First-principles data

KLuSiS4 (No. 4)
functional: r²SCAN
energy separation between the two highest valence bands: 0.01 eV

RbKVSeS2 (C2/m)
functional: r2SCAN+rVV10
energy separation between the two highest valence bands: 1.08 eV

Tb7RhI12 (No. 148)
functional: r2SCAN+rVV10
energy separation between the two highest valence bands: 0.00 eV

K2MgSnTe4 (No. 121)
functional: r2SCAN+rVV10
energy separation between the two highest valence bands: 0.05 eV

C26H39Cl2N2O4Sc (C2)
functional: r2SCAN+rVV10
energy separation between the two highest valence bands: 0.18 eV

SrLaAgS3 (No. 12)
functional: r2SCAN+rVV10
energy separation between the two highest valence bands: 0.39 eV

RbLiCdSe2 (I-4m2)
functional: r2SCAN+rVV10
energy separation between the two highest valence bands: 0.07 eV

KCaBe2(BO3)2F (No. 163)
functional: r²SCAN
energy separation between the two highest valence bands: 0.00 eV